DFT results

formula & symmetry & system & method & remark & result \\
\hline
reaction Ni(dmap)2* → Ni(dmap)* + dmap* on Al/Ni-terminated NiAl(110) precovered with 7.3 CH3 per nm² & - & 1.64 nm² cell, dmap: 1-dimethylamino-2-propoxide & harmonic transition-state theory on r²SCAN+rVV10//rev-vdW-DF2 & the same calculation in rev-vdW-DF2 missed its lab check on clean surfaces' barriers; only an estimate, as no saddle converged; may be too fast, as any rise to the separated fragments isn't counted; DFT didn't follow the whole path & log10 of the forward rate constant in s⁻¹ (200 °C) -5.6; log10 of the forward rate constant in s⁻¹ (300 °C) -2.4; log10 of the forward rate constant in s⁻¹ (400 °C) -0.2; log10 of the reaction probability per collision from the gas (300 °C, if the layer doesn't block it) -13.6 \\
Sb_Mo in the outermost atomic layer of Mo(100) & - & - & rev-vdW-DF2 & this method missed its lab check on pure metals & substitution energy (Sb taken from gaseous SbH3 minus 3/2 H2, Mo returned to solid Mo) -3.55 eV; segregation energy (from the like site 4.6 Å deep, negative if this site is favored) -3.27 eV \\
amorphous In-Ga-Zn-O (In:Ga:Zn = 10:1:1) & - & In atom (bonded to 5 O; 2.64 Å from the defect) at interstitial H (charge -1; as a hydroxyl; nearest metals In at 2.6 Å, In at 2.6 Å, In at 2.8 Å, In at 2.9 Å and Zn at 2.9 Å) & r2SCAN & such values missed their lab check, which had only other elements; a learned potential made the glass; metals trap two of the electrons, and in HSE06 such forms are almost never as stable as charge +1; includes a lasting rearrangement of the glass & quadrupole coupling C_Q of ¹¹⁵In 233 MHz; field-gradient asymmetry η 0.47 \\
O migration toward the interior of CoSi at its Co/Si-terminated (100) facet & - & most weakly bound O adatom at a coverage of 10.3 atoms/nm² (8 per cell), the rest remaining adsorbed, from its most stable surface site to its most stable subsurface site within 2.15 Å of the surface & rev-vdW-DF2 + harmonic transition-state theory & not checked against measurements; metastable, as a structure with a displaced host atom lies lower; the highest saddle may be that of a move along the surface; the saddle leads to a state with another adatom moved & log10 of the rate constant in s⁻¹ (200 °C) -2.2; log10 of the rate constant in s⁻¹ (300 °C) 0.5; log10 of the rate constant in s⁻¹ (400 °C) 2.4 \\
molybdenum(IV) sulfide & - & knocked-on molybdenum atom, 2H phase, S coordination 6, 150 atoms, 0 K, r2SCAN+rVV10 a and c, Miller-Bravais recoil direction [-1 0.5 0.5 0.29], 24° from the nearest bond, impact parameter 1.0 Å relative to the S atom 2.2 Å ahead, one trajectory, recoil energy 20.6 eV & RPBE on r²SCAN geometries & not checked against measurements; run without spin, though a magnetic state lies lower & energy stored in the relaxed damage 8.51 eV \\
zinc-blende cadmium(II) telluride & - & Ge_Te & r²SCAN+rVV10 with HSE06 band edges + a polaron self-interaction correction & spin-orbit coupling matters here, and is left out; may be too deep & transition level above valence band (-1/-2) 1.31 eV; transition level below conduction band (-1/-2) 0.26 eV \\
Al diffusion along the coincidence interface of Rh(111) with Al-terminated α-Al2O3(0001) & - & coincidence-site match of 3:1 surface cells, θ = 30°, Al2O3 strain -2.2%, -2.2% & r2SCAN & this method missed its lab check; an idealized interface; the cell's two interfaces act on each other across the thin layer & activation energy including any defect formation (along [-101]) 1.97 eV; activation energy including any defect formation (along [1-21]) 1.97 eV; activation energy in the easiest direction minus the bulk's -1.50 eV; activation energy in the easiest direction minus the bulk's, plus the segregation energy -1.89 eV \\
4H-carborundum & - & nearest-neighbor C_i–H_i pair, spin-polarized, total moment 0 μB at charge state +1 and 1 μB at charge state 0 & HSE06 & from an extrapolated curve; such barriers missed their lab check, and real ones can be far lower & classical capture barrier from the configuration-coordinate curves (electron capture at charge +1) 0.99 eV \\
hydroxylated monoclinic HfO2(-111) slab carrying 2.3 bridging and 2.3 terminal OH groups per square nanometer & - & band of the skeletal bend at CH bonded to two C and Ru (mixed with the antisymmetric Ru-C stretch of CH bonded to two C and Ru; 2 modes per cell) at the reacting site after the step O-H* + RuCp2 → O-Ru(C5H5)* + CpH, cell area 1.3 nm² & PBEsol & such values missed their lab check in r2SCAN+rVV10; the product may have lower forms & harmonic wavenumber (intensity-weighted mean) 586 cm-1 \\
otherwise H-covered AlN(0001)-2×2 with N adatoms & - & reaction C2H5* + H* → C2H6(g) (recombinative desorption) at an adatom and the nearest rest atom (N-C2H5 and Al-H), 1.00 nm² cell & RPBE//r²SCAN+rVV10 & not checked against measurements & reaction energy (to the separated products) 1.25 eV; reaction energy (to the adsorbed products, before desorption) 1.42 eV; desorption energy of the gaseous product -0.18 eV \\
amorphous In-Ga-Zn-O (In:Ga:Zn = 4:1:1) & - & O atom (bonded to 3 In and 1 Zn; 3.07 Å from the defect) at an O vacancy with one H 4.1 Å away (charge -1; as H on metal; the missing O was bonded to 3 In and 1 Ga; the metals nearest to the vacant site are In at 1.6 Å, In at 1.7 Å, In at 2.5 Å, In at 3.3 Å and In at 3.4 Å) & HSE06 on r²SCAN geometries & such values missed their lab check; a learned potential made the glass; it may ionize in a larger cell; metals trap two of the electrons, and in HSE06 such forms are almost never as stable as charge +1 & quadrupole coupling C_Q of ¹⁷O 3.81 MHz \\
sinoite (disilicon dinitride oxide) & - & nearest-neighbor Al_Si–P_Si pair, charge -1, spin 1/2, about C1 symmetry, nucleus: P with 1 O at 1.61 Å and 3 N at 1.71 to 1.89 Å, part of the defect and with the most spin & DD-PBE0 on HSE06 geometries & this charge is never the stable one; the isotropic part lacks core polarization & isotropic ³¹P hyperfine coupling a 2853 MHz; axial ³¹P hyperfine coupling b (A∥ = a + 2b) 122 MHz \\
Ge(111), with one H on each top Ge atom & - & etch step (*Ge)GeH2(OH) + HF(g) → *GeH + GeH2F(OH)(g) (HF breaking the last Ge-Ge back bond), 1.25 nm² cell & r²SCAN+rVV10 & its k-points omit Γ, so the gap may be too wide & calculated gap of the thin slab with its surface states (before the step) 1.49 eV; calculated gap of the thin slab with its surface states (at the transition state) 1.49 eV; calculated gap of the thin slab with its surface states (after the step, with any gaseous product gone) 1.49 eV \\
fluorinated α-Al2O3(0001), with 15.3 F per nm² & - & top Al atom (originally bonded to 3 O and 3 F) carrying 1 SCH3 (the surface has 1 F fewer), 1.37 nm² cell & r²SCAN+rVV10 & - & Bader charge of the Al atom 2.58 e; total Bader charge of the ligands -0.72 e; outward displacement of the Al atom 0.07 Å; length of the Al atom's shortest bond to the surface 1.77 Å; number of the Al atom's remaining bonds to the surface 5 \\
gas-phase ligand exchange via proton transfer WBr5 + HN(CH3)2 → W(N(CH3)2)Br4 + HBr & - & - & ωB97M-V//ωB97X-D3(BJ) & - & Eckart tunneling factor at the highest transition state (100 °C) 1.4; Eckart tunneling factor at the highest transition state (200 °C) 1.3; Eckart tunneling factor at the highest transition state (300 °C) 1.2; Eckart tunneling factor at the highest transition state (400 °C) 1.1 \\
diamond cubic Si & Fd-3m & Pt on Si's site next to Sb on Si's site, charge 0, spin 1/2, about Cs symmetry, nucleus: Pt with 3 Si at 2.30 to 2.33 Å and 1 Sb at 2.55 Å, part of the defect and with the most spin & PBEsol on HSE06 geometries & transition-metal guests' couplings missed their lab check; much of the isotropic part may be the PAW potential's error; the orbital term is left out, and may be large & isotropic ¹⁹⁵Pt hyperfine coupling a -86.9 MHz \\
hafnium zirconate & Pc & nearest-neighbor La_Hf–La_Zr pair, ordered alloy, ground-state structure in each charge state & HSE06 & not checked against measurements & change in formation energy at a hydrostatic volume change of -1.5% (charge 0) 597 meV; change in formation energy at a hydrostatic volume change of +1.5% (charge 0) -582 meV; change in formation energy at -2% biaxial strain in the (001) plane (charge 0) 1012 meV; change in formation energy at +2% biaxial strain in the (001) plane (charge 0) -964 meV; change in formation energy at -1% strain under uniaxial stress along [100] (charge 0) 132 meV; change in formation energy at +1% strain under uniaxial stress along [100] (charge 0) -130 meV \\
amorphous Ga-Zn oxide (Ga:Zn = 1:5) & - & O atom (bonded to 4 Zn at 1.89 to 2.04 Å), defect-free, quenched sample 4 & r²SCAN with semicore states & such values missed their lab check; a learned potential made the glass & quadrupole coupling C_Q of ¹⁷O 1.99 MHz \\
BAs & F-43m & under a constant hydrostatic pressure of 8 GPa, in tension along [111], other stresses relaxed, stress and strain counted from the hydrostatic state & r2SCAN & - & shortest B-As distance (among the unstrained crystal's neighbours, at the highest stress) 2.05 Å; longest B-As distance (among the unstrained crystal's neighbours, at the highest stress) 2.43 Å \\
gas-phase insertion TiCpCl3 + SiF2 → Ti(SiClF2)CpCl2 & - & - & r²SCAN-D4//ωB97X-D3(BJ) & the same calculation in ωB97M-V missed its lab check on transition metals' reaction enthalpies & reaction enthalpy at 298 K -115.0 kJ/mol \\
HfO2/SiO2/Si0.5Ge0.5(001) (channel strained to Si) & - & O atom (bonded to 2 Si at 1.61 to 1.63 Å with an angle of 147°; 2.6 Å into the amorphous SiO2 from the Si0.5Ge0.5/SiO2 interface at the channel's lower face) in a stack & HSE06 ΔSCF & atoms' shifts narrowly missed their lab check; one small model of the interface; the alloy is an ordered stand-in & core-level O 1s binding-energy shift (relative to the mean line inside the amorphous SiO2 on the channel's upper face) -0.06 eV \\
β-Si3N4(0001) surface terminated with 6.0 NH2 and 6.0 NH per nm² & - & band of the rock of CH3 bonded to Si (the lower in wavenumber of 2 such; one mode per cell) at the reacting site after the step N-H* + SiMe3(NMe2) → N-SiMe2(NMe2)* + CH4, cell area 1.5 nm² & rev-vdW-DF2 & such values missed their lab check in r2SCAN+rVV10; the product may have lower forms & harmonic wavenumber 735 cm-1 \\
reaction [Ag(CH2N5)(H2O)] + CH2N5⁻ ⇌ [Ag(CH2N5)2]⁻ + H2O in aqueous solution & - & ligand, in any protonation state: 5-aminotetrazolate & r²SCAN-D4/SMD//B3LYP-D4 with 12 explicit outer waters & the same calculation in ωB97M-V/SMD missed its lab check; the method's mean absolute error on like measurements is 2.9 log units & log10 of the binding constant at 25 °C 5.3 \\
Ruddlesden–Popper (RP) compound Ca4Zr3O10 & - & P21/c film, (001) orientation, biaxial strain of -2%, a ≤ b along the ideal Ruddlesden-Popper axes & PBEsol on r²SCAN+rVV10 geometries & this method missed its lab check; the Ruddlesden-Popper cell can't hold tilts that may lower it & optical permittivity along a 4.48; optical permittivity along b 4.48; optical permittivity along c 4.41 \\